1. β-Si3N4(10-10) with 3.0 HCl/nm² adsorbed on the bare surface, cell area 1.32 nm²: r2SCAN+rVV10 (remark: a rebuilt layer, which a real surface needn't reach) number of cleaved back bonds in the supercell 3
2. the C11b MoSi2(110) / 7.1 O atoms per nm² / C11b MoSi2(110) junction, listed from the bottom up, close-packed rows parallel: r2SCAN (remark: this method missed its lab check; an idealized interface; it has moments that may be an artifact; a lower structure may exist) W_sep at the weakest cut 2.17 J/m²
3. indium phosphide, Mo incorporated on the In sublattice, 1 × 10^20 defects per cm^3, each with charge +1 and 2 unpaired electrons, no phonon scattering by free carriers: PBEsol (partly with r2SCAN force constants) + T-matrix and Boltzmann transport (remark: the same calculation in r2SCAN missed its lab check on dopants that give free carriers; the defect's scattering is probably a little low; leaves out scattering by the defect's spin or reorientation) κL (300 K, boundary MFP 20 nm) 3.68 W/(m K), κL (300 K, boundary MFP 100 nm) 8.08 W/(m K), κL (300 K, boundary MFP 1000 nm) 16.6 W/(m K)
4. isolated Ga⁰–Cd⁰ atom pair, lowest state identified, spin-unrestricted SCF: scalar-relativistic r2SCAN total spin squared ⟨S²⟩ at an interatomic distance of 0.3 Å 0.83, total spin squared ⟨S²⟩ at an interatomic distance of 0.35 Å 0.75, total spin squared ⟨S²⟩ at an interatomic distance of 0.4 Å 0.75, total spin squared ⟨S²⟩ at an interatomic distance of 0.45 Å 0.76, total spin squared ⟨S²⟩ at an interatomic distance of 0.5 Å 0.76, total spin squared ⟨S²⟩ at an interatomic distance of 0.6 Å 0.76